Calculated properties

α-cristobalite SiO2(101) with 4.9 single silanols per nm², Fe atom (in C4FeO4; bonded to 4 C, and to O of the surface) of the adsorbed product of the step Fe(CO)5 → Fe(CO)4* + CO, coverage 0.61 per nm² by HSE06 ΔSCF on r²SCAN+rVV10 geometries (remark: not checked against measurements; the product may have lower forms; less sure, as electrons probably drifted into a level that the hole pulls down; less sure for a transition metal in a compound) → Fe 2p3/2 XPS peak shift in binding energy, referenced to Fe with 5 bonded C neighbours in Fe(CO)5 vapour -1.51 eV